{"formula": "tetragonal HfZrCo2Ni2In2", "sg": "No. 115", "xc": "hybrid DFT (HSE06)", "volume [Å³/atom]": 15.7}
{"formula": "rhombohedral W3Te4", "sg": "No. 148", "case": "(0001) face, 7.8 Å thick layer", "xc": "PET-OMat-S (machine-learned potential)", "surface energy [J/m2]": 0.69}
{"formula": "trigonal Ba3Sr2In4", "sg": "No. 164", "case": "(10-11) face, 13.8 Å thick layer", "xc": "DFT (PBEsol)", "surface energy [J/m2]": 0.59}
{"formula": "monoclinic Sc4Rh2CoPd", "sg": "No. 12", "xc": "BEEF-vdW", "calculated band gap [eV]": 0.00}
{"formula": "BeHfSi", "sg": "P63/mmc", "case": "Ga substituting for Si, 1 in 24", "xc": "DFT (PBEsol)", "calculated gap between filled and empty levels [eV]": 0.000}
{"formula": "Cr2GaC MAX phase", "case": "Hg_Ga, 1-in-8 replacement", "xc": "mBEEF", "density of states within about 0.4 eV of the Fermi level [states/eV per atom]": 0.576, "spin polarisation near the Fermi level [%]": 35.94, "net spin moment of the cell [μB]": 22.12, "largest spin moment on one atom [μB]": 2.323}
{"formula": "CrSbSe3", "sg": "Pnma", "case": "Sn substituting for Sb, 1 in 8", "xc": "DFT (r2SCAN)", "lattice constant a [Å]": 9.390, "lattice constant b [Å]": 3.819, "lattice constant c [Å]": 13.48, "mean distance from the doped site to its 6 nearest neighbours [Å]": 2.995, "change in volume per atom [%]": -0.309}
{"formula": "CaHI", "sg": "P4/nmm", "case": "sheet, 3 layers", "xc": "HSE06+D3", "remark": "doubtful: the cell may not be fully relaxed", "electron affinity [eV]": 2.54}
{"formula": "tetragonal CsLiMnTe2", "sg": "No. 119", "case": "Cu_Mn, 1-in-5 replacement", "xc": "DFT (r2SCAN)", "remark": "not the ground state", "net spin moment of the cell [μB]": 19, "largest spin moment on one atom [μB]": 4.471}
{"formula": "monoclinic Ag4Au4Al", "sg": "No. 8", "xc": "DFT (PBEsol)", "volume [Å³/atom]": 16.6}
{"formula": "tetragonal Mg2Zr2Ti", "sg": "No. 139", "xc": "hybrid DFT (HSE06)", "calculated band gap [eV]": 0.00}
{"formula": "TlSe-type TlInTe2", "sg": "No. 140", "case": "(101) face, 10.8 Å thick layer", "xc": "PET-OMat-S (machine-learned potential)", "surface energy [J/m2]": 0.27}
{"formula": "monoclinic FePd3Au", "sg": "No. 15", "case": "(001) face, 6.7 Å thick layer", "xc": "hybrid DFT (HSE06)", "density of states within about 0.2 eV of the Fermi level [states/eV per atom]": 0.276, "spin polarisation near the Fermi level [%]": -12.29, "largest spin moment on one atom [μB]": 3.654}
{"formula": "tetragonal Sr2IrNiO6", "sg": "No. 87", "case": "(100) face, 8.2 Å thick layer", "xc": "DFT (LDA)", "net magnetic moment [μB/atom]": 0.29}
{"formula": "trigonal Hf4ZrS2Se8", "sg": "No. 156", "case": "Ta_Hf (site 4 of 4), 1-in-12 replacement", "xc": "DFT (PBEsol)", "remark": "doubtful: the moment doesn't fit the electron count, so bands are partly filled on this k-mesh", "net spin moment of the cell [μB]": 0.594, "largest spin moment on one atom [μB]": 0.338}
{"formula": "orthorhombic Sr2SbNO3", "sg": "No. 63", "xc": "DFT (r2SCAN)", "formation energy [eV/atom]": -2.05}
{"formula": "tetragonal BaMg8Al4", "sg": "No. 139", "case": "V_Mg^0 (10-fold site), 52-atom supercell, elemental reference states", "xc": "PET-MAD-S 1.6 (machine-learned potential)", "formation energy [eV]": 0.98}
{"formula": "rhombohedral Ta6Ru7", "sg": "No. 166", "case": "(10-11) face, 4.4 Å thick layer", "xc": "DFT (r2SCAN)", "calculated band gap [eV]": 0.00}
{"formula": "monoclinic Hf2NiP", "sg": "No. 11", "case": "(010) face, 5.3 Å thick layer", "xc": "DFT (PBEsol)", "mean distance to the nearest neighbour [Å]": 2.424, "distance between the film's outermost nuclei [Å]": 3.731, "shortest distance between two atoms [Å]": 2.285}
{"formula": "Ti2CoIn", "sg": "C2/m", "case": "(100) surface, 12.3 Å film", "xc": "r2SCAN+rVV10", "density of states within about 0.2 eV of the Fermi level [states/eV per atom]": 0.820}
{"formula": "monoclinic AgZnGaSe3", "sg": "No. 8", "case": "(010) face, 8.0 Å thick layer", "xc": "hybrid DFT (HSE06)", "electron affinity [eV]": 3.75}
{"formula": "LaCuAlSi2", "sg": "I-4m2", "case": "(100) surface, 6.1 Å film", "xc": "hybrid DFT (HSE06)", "work function [eV]": 3.79}
{"formula": "tetragonal Ti5Ru4Ga", "sg": "No. 123", "case": "Sn_Ga, 1-in-4 replacement", "xc": "DFT (PBEsol)", "density of states within about 0.4 eV of the Fermi level [states/eV per atom]": 0.652}
{"formula": "monoclinic Si4C", "sg": "No. 12", "case": "V_C^0, 30-atom host supercell, Si-rich regime", "xc": "DFT (r2SCAN)", "formation energy [eV]": 1.27}